Ga5Ti3Ba in P63/mmc / r2SCAN meta-GGA / formation energy: -0.22 eV per atom
NbCrYO7 in P-1 / r2SCAN+rVV10 / density: 3.87 g/cm³ / energy above competing phases: 33 meV/atom / cohesive energy: 6.26 eV/atom
FeSr2H6 in Fm-3m, reaction: release_H2 / the RPA on a reaction (on r2SCAN's orbitals) / energy to give off H2 by the RPA: 0.95 eV per molecule
Au5BO4 in P1 / r2SCAN meta-GGA (remark: the magnetic order is undecided) / largest atomic moment: 0.11 μB / magnetisation: 0.01 T / size of the spin polarisation at Fermi level: 9 % / lead of parallel spins over the best other order: 3 meV per magnetic atom